DFT results

Calculations on K₄ZnPu₃O₁₂ (space group Im3̄m, no. 229) with HSE06 yield a calculated band gap of 2.09 eV.

Calculations on VW6Cr (space group Cmmm) with r2SCAN yield a quadrupole coupling size (Cr) of 1.69 MHz and a highest NQR line (Cr) of 0.879 MHz.

With r2SCAN, we obtain for CeZnSbN (space group P4/nmm, no. 129) an energy above hull of 0.0 meV/atom, a cohesive energy of 4.21 eV/atom, a density of 7.00 g/cm³ and a formation energy with spin-orbit coupling of -1.018 eV/atom.

With r2SCAN+rVV10, we obtain for YSbTe (space group I4/mmm) a states at Fermi level with spin-orbit coupling of 0.13 per eV per atom.

With r2SCAN, we obtain for Ba₃Ga₄Sn₄ (space group Immm, no. 71) a states at Fermi level with spin-orbit coupling of 0.32 per eV per atom.

Calculations on CaInF₃ (space group R3m, no. 160) with r2SCAN yield an energy above hull of 104 meV/atom, a cohesive energy of 4.62 eV/atom and a density of 4.01 g/cm³.

Calculations on La₄Ni₃Ru (space group Pmm2, no. 25) with r2SCAN yield a shear modulus of 9.2 GPa, a Young's modulus of 26.2 GPa, a Poisson ratio of 0.42, a density of 7.57 g/cm³, a hydrostatic bulk modulus of 49.6 GPa and a universal anisotropy index of 6.3.

Calculations on MgNiNpO₆ (space group C2/c, no. 15) with r2SCAN+U yield a mean Bader charge (Mg) of 1.78 e, a mean Bader charge (Ni) of 1.45 e, a mean Bader charge (Np) of 2.94 e and a mean Bader charge (O) of -1.03 e.